Calculated properties

Q: What does GGA-PBEsol give for interstitial H at the Al-terminated θ-CuAl2(001)/N-terminated WC-type TaN(0001) coincidence interface (areal solute density 1/1.08 nm⁻², commensurate 3:15 surface cells, θ = 15°, ε(TaN) = 0.1%, -3.7%) (remark: the same calculation in r2SCAN missed its lab check; an idealized interface, with no sites tried inside the TaN; the fracture surfaces are metastable; the conductor would break within itself first)?
A: The Rice-Wang change in the work of separation per solute atom (negative if embrittling) (solute on the TaN fracture surface) is -1.15 eV.

Task: estimate the G0W0@ωB97X-D3(BJ)//ωB97X-D3(BJ) result for gaseous InMe2(NEtMe) (name: (ethylmethylamido)dimethylindium).
Answer: binding energy of occupied level 1 (counted from the highest, with levels of like energy grouped) 7.7 eV

Q: What does r²SCAN give for Lu on Hf's site next to Sc on Hf's site in monoclinic HfO2 [P21/c] (in its lowest form at each charge) (remark: not checked against measurements)?
A: The relaxation volume (charge 0) is 7.9 Å³, the slope of the formation energy with tensile biaxial strain in the (001) plane (charge 0) is -131 meV/% and the slope of the formation energy with tensile strain under uniaxial stress along [100] (charge 0) is -78 meV/%.

Task: estimate the r²SCAN+rVV10 result for a gain peak (mostly the umbrella of CH3 bonded to Si) in the infrared difference spectrum (after less before, reacting groups only, field normal to the surface, 20 cm-1 line width) of the step SiH3CH3(g) → SiH2CH3* + H* (at the two atoms of one dimer (bare Si and bare Si)) on clean Si(001)-(2×1) surface (2.4 nm² surface cell) (remark: the product may have lower forms).
Answer: harmonic wavenumber 1265 cm-1

Task: estimate the ωB97M-V//r²SCAN+rVV10 result for the etch step (*O)2SiF2 + HF(g) + NH3(g) → (*O)SiF3 + *OH + NH3(g) (HF breaking the Si-O back bond, with NH3 as the proton's relay) on amorphous SiO2 with 4.1 OH per nm² (at a site where one Si atom starts bonded to F at 1.58, F at 1.58, O at 1.59, O at 1.61 Å, 1.45 nm² cell) (remark: not checked against measurements; a proton is already shared or passed in the adsorbed state; one patch of a glass that a learned potential made; one site of one small amorphous model; the reference surface relaxed to a lower form; the surface is metastable, as it has a lower form).
Answer: co-adsorption energy of both molecules before reaction (negative if bound) -1.41 eV

Task: estimate the TASK on r²SCAN geometries result for InGaZnO4 (R3m) with Te on 11.1% of the In sites (1.4×10²¹ cm⁻³) (crystal with Ga and Zn in separate layers, periodic array of neutral dopants, at the undoped r2SCAN lattice, site symmetry m, no spin-orbit coupling) (remark: not checked against measurements; another form is close in energy, and other methods may prefer it).
Answer: Fermi level above the conduction band edge (undoped host with as many electrons in jellium) 1.262 eV

Task: estimate the DD-RSH-CAM result for a Cr dopant on a Mg site in MgZn7Se8 [#216] (atomically ordered alloy) (remark: this method missed its lab check).
Answer: highest stable charge 1 e and lowest stable charge -1 e

Q: What does PBEsol ΔSCF on r²SCAN+rVV10 geometries give for a surface O atom (bonded to 2 Zr, and to Ti of the adsorbate; level with the adsorbate-free surface's top heavy atom; one of 2 alike) beside reacted TiI4 (split into I3Ti (on O and Zr) and I (on Zr)) on bare monoclinic ZrO2(-111) (coverage 0.75 per nm²) (remark: its lab check passed, but had no case like this; other products may be lower)?
A: The core-level O 1s binding energy (from the vacuum level of the adsorbate-free surface, calibrated to one measured line) is 535.59 eV and the core-level O 1s binding-energy shift (relative to the substrate's own line) is 0.25 eV.

Q: What does r²SCAN give for Mn diffusion in the Ru bulk (remark: this method missed its lab check)?
A: The activation energy including any defect formation is 4.98 eV.

Q: What does HSE give for an Ag dopant on a Ti site in rutile titanium(IV) oxide [#136] (charge -2, spin 1/2, about C2h symmetry, nucleus: Ag with 6 O at 2.10 to 2.30 Å, part of the defect and with the most spin)?
A: The net spin on the atom (in its Voronoi cell) is 0.539 electrons, the net s spin on the atom (in its PAW sphere) is -0.002 electrons, the net p spin on the atom (in its PAW sphere) is -0.004 electrons and the net d spin on the atom (in its PAW sphere) is 0.552 electrons.

Task: estimate the ωB97X-D3(BJ) result for the reactant complex of the gas-phase ligand exchange Ni(CH2CHCH2)2 + Ga(CH3)3 → Ni(CH2CHCH2)(CH3) + Ga(CH2CHCH2)(CH3)2 (singlet).
Answer: Ni-C distance (bond that the reaction breaks) 1.99 Å, Ni-C Mayer bond order (bond that the reaction breaks) 1.80, Ga-C distance (bond that the reaction breaks) 1.99 Å, Ga-C Mayer bond order (bond that the reaction breaks) 1.03, Ni-C distance (bond that the reaction forms) 3.05 Å and Ni-C Mayer bond order (bond that the reaction forms) 0.04

Q: What does optB88-vdW//rev-vdW-DF2 give for the dissociation of adsorbed HfNF2 into adsorbed HfF2 and N on Hf/N-terminated HfN(100) (remark: the same calculation in rev-vdW-DF2 missed its lab check; the saddle has no imaginary mode on a rigid slab; a much lower path may exist)?
A: The activation barrier from the adsorbed reactant is 2.82 eV.

Task: estimate the HSE06 on r²SCAN geometries result for an In atom (neighbours O at 2.11, 2.14, 2.23, 2.24, 2.28 and 2.35 Å; nearest metal Ga at 3.03 Å; 5.74 Å from the defect) at an O vacancy with one H 2.5 Å away (charge 0; as H on metal; the missing O was bonded to 2 In and 2 Zn; the metals nearest to the vacant site are In at 2.3 Å, Zn at 2.4 Å, Zn at 2.4 Å, In at 2.8 Å and Zn at 2.9 Å) in amorphous InGaZnO4 (remark: a learned potential made the glass; it may ionize in a larger cell; this form is never the stable one in HSE06).
Answer: net s spin on the atom (in its PAW sphere) 0.008 electrons, net p spin on the atom (in its PAW sphere) 0.003 electrons and net d spin on the atom (in its PAW sphere) 0.001 electrons

Q: What does r²SCAN give for Y-doped monoclinic HfO2 (P21/c) with Y on 6.25% of cation sites and charge-compensating vacancies on 1.56% of O sites (in-plane lattice fixed to the polar phase's (111) plane at +3% biaxial strain, most stable orientation of this phase, one Hf30Y2O63 special quasirandom structure) (remark: not checked against measurements)?
A: The energy relative to the polar Pca21 film is -47.0 meV per formula unit.

Q: What does ωB97M-V//ωB97X-D3(BJ) give for the homogeneous gas-phase protolytic reaction between Ti(OH)2Cl2 and H2O producing Ti(OH)3Cl and HCl (remark: this method missed its lab check on transition metals' reaction enthalpies)?
A: The reaction enthalpy at 298 K is 17.0 kJ/mol, the Gibbs energy of reaction at 100 °C and 1 bar is 16.5 kJ/mol, the Gibbs energy of reaction at 200 °C and 1 bar is 16.1 kJ/mol, the Gibbs energy of reaction at 300 °C and 1 bar is 15.4 kJ/mol and the Gibbs energy of reaction at 400 °C and 1 bar is 14.6 kJ/mol.

Q: What does RPBE at r²SCAN's lattice give for the H–F complex (H_i–F_O) in α-tin(II) oxide (charge 0, C2 but nearly C2v symmetry, local vibrational mode: the highest of 3)?
A: The harmonic wavenumber is 1406 cm-1.

Q: What does r²SCAN+rVV10 give for the reaction 1/2 O2(g) → O(surface) on clean GaAs(110) surface after uptake of 4.4 O atoms/nm² (1.35 nm² supercell) (remark: this method missed its lab check on metals; a rebuilt layer, which a real surface needn't reach)?
A: The mean reaction energy (from zero up to this coverage) is -2.60 eV and the mean reaction energy (from 2.2 per nm² up to this coverage) is -2.64 eV.

Q: What does r²SCAN+rVV10 give for the etch step *Zn + *OH + HBr(g) → *Zn-Br + H2O(g) (HBr turning OH into H2O; once the site has reacted with 1 HBr) on pristine wurtzite ZnO(10-10) (cell area 1.34 nm²)?
A: The zero-point correction to the reaction energy (from the separated reactants to the separated products) is 0.04 eV.

Q: What does r²SCAN molecular dynamics give for the recoil ejection of MgF4 from the surface of MgO(100) with each replaced O exchanged for 2 F, 8.5 per nm², starting from the bare surface (kick along the outward normal to the group MgF4 as a whole with ligands that it shared with its neighbours, which has 1 Mg-O and 6 F-Mg bonds to the surface and whose Mg is outermost, 1.41 nm² cell at 0 K, one trajectory after a recoil of 11.25 eV, the departing fragment being the kicked atoms with any ligands that hung on them, less any that have broken away)?
A: The rise of the departing fragment (at 191.76 fs) is 3.50 Å.

Q: What does GGA-PBEsol give for the P–In complex (P_Ge–In_Ge) in germanium-I (at the measured lattice, charge 0, C3v symmetry, local vibrational mode: the highest of 2, 2-fold degenerate)?
A: The harmonic wavenumber (64-site cell, one k-point) is 341 cm-1.

Task: estimate the HSE result for the N–Hf complex (N_O–Hf_Al) in rhombohedral lanthanum aluminium oxide (most stable configuration of each charge state) (remark: rough, as the host's stress is far from linear; not checked against measurements).
Answer: lowest principal value of the elastic dipole (positive if it expands the crystal) (charge 0) 19.5 eV, middle principal value of the elastic dipole (positive if it expands the crystal) (charge 0) 20.0 eV and highest principal value of the elastic dipole (positive if it expands the crystal) (charge 0) 28.1 eV

Task: estimate the HSE result for N vacancy close to the GaN(0001)/Al2O3 interface (0.9 Å deep in GaN, interface 2, N-face (000-1) GaN/Al2O3) (remark: one site in one model; includes a wider rearrangement of the stack; a lower state of another sort isn't counted; this method missed its lab check).
Answer: transition level above valence band of GaN (+3/+1) 0.58 eV

Task: estimate the r²SCAN result for S-core 30° Shockley partial with S on the Zn site, in zinc monosulfide [#216] (Burgers vector 1/6⟨112⟩, line along ⟨110⟩, glide plane (111), core structure: glide set, unreconstructed, one defect per 15.2 Å of line) (remark: this method missed its lab check in Si; the clean core has a lower form, which was corrected for; the core shifts or is rebuilt, so it depends on the defects' spacing).
Answer: binding energy to the dislocation (positive if they attract, Fermi level 0.99 eV above the valence band) 1.34 eV and binding energy to the dislocation (positive if they attract, Fermi level 2.47 eV above the valence band) 0.34 eV

Q: What does ωB97M-V/C-PCM//B3LYP-D4 give for the aqueous cleavage of the Si-H bond of SiH(CH3)2-H (a cluster model of hydrogen-rich SiC or SiCO) by OH⁻ (3 further explicit waters, etchant at 1 mol/L, associative path) (remark: this method missed its lab check; in ωB97M-V/SMD it lies below a neighboring minimum, so is no barrier from that side)?
A: The Gibbs energy of the third transition state relative to the separated reactants (H transfer, 25 °C) is 28.4 kJ/mol.

Q: What does rev-vdW-DF2 give for the band of the antisymmetric stretch of H bonded to Mo and Si (mixed with the symmetric stretch of H bonded to Mo and Si; one mode per cell) at the reacting site after the step SiH3* → SiH2* + H* (earlier: SiH4 dissociates at its bond to H) on pristine Mo(110) (1.1 nm² surface cell) (remark: not checked against measurements; the product may have lower forms)?
A: The infrared intensity (per cell, field normal to the surface) is 0.9 km/mol.

Q: What does HSE give for a Ba dopant on a Sr site in Aurivillius-phase strontium bismuth tantalum oxide [#36] (remark: this charge state isn't settled)?
A: The distance from the Ba atom to its nearest neighbour, O (charge +2) is 2.60 Å and the displacement of the Ba atom from the lattice site (charge +2) is 0.08 Å.

Q: What does r²SCAN give for a Ga atom (bonded to 4 O; 2.48 Å from the defect) at interstitial H (charge -1; as a hydroxyl; nearest metals Ga at 2.5 Å, Ga at 2.5 Å, In at 2.6 Å, In at 2.7 Å and In at 2.8 Å) in amorphous In-Ga-Zn oxide (In:Ga:Zn = 4:1:1) (remark: not checked against measurements; a learned potential made the glass; the structure isn't a minimum in HSE06; metals trap two of the electrons, and in HSE06 such forms are almost never as stable as charge +1; without the cell's charged background, about 0.2 eV higher per unit of positive charge; with the core hole its sign may differ)?
A: The initial-state Ga 1s binding-energy shift (relative to its element's mean in the defect-free film) is -0.13 eV and the initial-state Ga 1s binding-energy shift (relative to the same atom without the defect) is -0.15 eV.

Task: estimate the r²SCAN result for an O atom (bonded to 1 In and 2 Ga at 1.84 to 2.08 Å) in amorphous In-Ga-Zn-O (In:Ga:Zn = 3:2:1) (defect-free, melt-quenched sample 3) (remark: such values missed their lab check; a learned potential made the glass).
Answer: quadrupole coupling C_Q of ¹⁷O 4.06 MHz and field-gradient asymmetry η 0.04

Q: What does PW6B95-D3(BJ)//ωB97X-D3(BJ) give for the product complex of the gas-phase ligand exchange Co(tmeda)Cl2 + Al(C2H5)3 → Co(tmeda)(C2H5)Cl + Al(C2H5)2Cl (quartet; tmeda: tetramethylethylenediamine) (remark: not checked against measurements)?
A: The enthalpy at 298 K relative to the separated reactants is -99.3 kJ/mol.

Q: What does ωB97M-V/SMD//B3LYP-D4 with no outer waters give for the [Au(SO4)2(H2O)2]⁻ anion in water (square planar, singlet, ligand bound by 2 sulfuryl O; ligand, in any protonation state: sulfate)?
A: The intrinsic atomic orbital charge on Au is 1.50 e, the mean intrinsic atomic orbital charge per SO4 ligand is -1.41 e, the mean intrinsic atomic orbital charge per water ligand is 0.16 e and the intrinsic atomic orbital charge on the most positive H is 0.458 e.

Task: estimate the PBE0-D3(BJ)/SMD//B3LYP-D4 result for Al-O bond breaking by acid hydrolysis (H3O⁺, aqueous) in the AlCl2(H2O)-OAl(OH)2(H2O) cluster model of Al2O3 (3 additional explicit water molecules, 1 M etchant, hydrolysis) (remark: this method missed its lab check; the metal has fewer neighbors than in many solids, so may react far more easily than its film; the metal may hold too few waters; ωB97M-V's barriers on metals are below measured ones; forms with a further bridge, which can be much lower, were left out).
Answer: Gibbs energy barrier at 25 °C (largest rise from the reactants or any minimum reached first) 30.1 kJ/mol and log10 of the Eyring rate per bond in s⁻¹ (25 °C, 1 mol/L of etchant) 7.5

Q: What does RPBE//rev-vdW-DF2 give for Al(CH3)3* on Al-terminated θ-CuAl2(001) with 6.8 I* per nm² already present (supercell area of 1.46 nm²) (remark: the same calculation in rev-vdW-DF2 missed its lab check on clean surfaces; the surface itself rearranges; it binds differently on the clean surface)?
A: The change in adsorption energy from the clean surface (positive if weaker) is 0.35 eV.